Simulation summary

## wz-SrO with 1 Be in place of Sr in 16 formula units, stress-free, space group P1
r2SCAN+rVV10 results
remark: not checked against measurements; the wurtzite cell's phonons weren't tested
smallest lattice constant: 4.249 Å
intermediate lattice parameter: 4.304 Å
longest unit-cell edge: 5.105 Å
V/f.u.: 39.20 Å^3
maximum atomic displacement from ideal positions: 0.80 Å